First-principles data

formula & space group & system & theory & remark & result & observed \\
\hline
α-Sn & Fd-3m & - & DFT (PBE) & - & isotropic Poisson ratio (VRH) 0.266; empirically estimated Vickers hardness 2.994 GPa; longitudinal sound speed in the polycrystalline material 3.407 km/s; transverse sound velocity v$_{t}$ of the polycrystalline aggregate 1.924 km/s; elastic-constant Debye temperature T$_{D}$ 191.6 K & Debye temperature = 210 K (gray); Sn (I41/amd): Vickers hardness = 0.05 GPa, longitudinal speed of sound = 3.32 km/s (293 K, isotropic solid), transverse speed of sound = 1.67 km/s (293 K, isotropic solid); Sn (beta (white tin), I41/amd): Poisson's ratio = 0.33 \\
alpha-NaVO$_{2}$ & - & -1.5% biaxial strain in the (001) plane & PBE+U & not the ground state & theoretical bandgap 0.00 eV & - \\
TiPtSi & Pnma & - & DFT (PBEsol) & - & longest Si bond length in the first coordination shell 2.754 Å & - \\
MgAgAs-type LuAuSn & - & at 2 GPa & DFT (PBEsol) & - & frequency of the lowest Γ-point optical mode (negative values denote imaginary frequencies) 140.9 cm-1 & - \\
PtIrAl & P3m1 & on the lattice of PtCuAl & DFT (PBE) & - & basal-plane resistivity scaling figure of merit (ρ$_{0λ}$) 7.568 10⁻¹⁶ Ω m²; c-axis resistivity scaling figure of merit (ρ$_{0λ}$) 37.53 10⁻¹⁶ Ω m² & - \\
Co$_{3}$NiSi$_{8}$ & C2/m & +0.5% biaxial strain in the (001) plane & DFT (PBE) & - & density of electronic states g(E) within roughly 0.4 eV on either side of the Fermi level 0.286 states/eV per atom; energy difference ΔE with respect to the unstrained lattice 0.459 meV atom⁻¹; average in-plane stress (tensile positive) 1.197 GPa & - \\
TaWSSe$_{3}$ & Pm & - & r²SCAN+D3(BJ) & - & a-axis length 5.799 Å; unit-cell edge length b 3.341 Å; cell parameter along the c axis 12.84 Å; theoretical density 8.461 g/cm^3; mean nearest-neighbor separation 2.493 Å; lattice angle β of the conventional cell 90.16 ° & - \\
HfZr$_{3}$N$_{4}$ & Pm$\bar{3}$m & - & MACE-MPA-0 (machine-learned potential) & - & volume 12.1 Å³/atom & - \\